Computed values

* BaLaNO(11-20) slab (space group R3m), film thickness 11.3 Å: HSE06 hybrid DFT average nearest-neighbor distance ⟨dNN⟩ 2.360 Å, film thickness (nucleus to nucleus) 9.731 Å, shortest interatomic distance 2.237 Å
* O8P2ScV (space group C2/m): revPBE0 computed band-gap energy 4.21 eV
* CoPt14V (space group P4/mmm), neutral Pt vacancy (site 4 of 5), supercell size: 32 atoms, reference: pure elements: r2SCAN meta-GGA defect formation energy 1.30 eV
* Hg3ZnS2Se2 (space group Pmm2), P substituting for S (next to 4 Hg), 1 in 8: DFT (PBEsol) ΔE_sub 1.22 eV
* AgGaSr2 (space group P4/mmm): DFT (PBEsol) stiffness matrix element C33 47.60 GPa, stiffness matrix element C44 23.17 GPa, Poisson's ratio (Voigt–Reuss–Hill average) 0.255, polycrystalline P-wave velocity 3.380 km s⁻¹, polycrystalline transverse sound velocity 1.937 km s⁻¹, Debye temperature from elastic wave velocities 210.2 K
* ordered CsKTe0.5Se0.5 (space group Imma): DFT (PBEsol) ΔEf -1.05 eV per atom
* Sr2CoReO6 (space group P21/c), neutral O vacancy (site 2 of 3), 40-atom cell, from the pure elements: r2SCAN meta-GGA (remark: not the ground state; doubtful) defect formation energy 4.73 eV
* Ni3S4 (space group Fd-3m), Fe substituting for Ni (4-fold site), 8.33% Fe: DFT (PBEsol) N(E) within ~0.4 eV of EF 0.572 states/eV per atom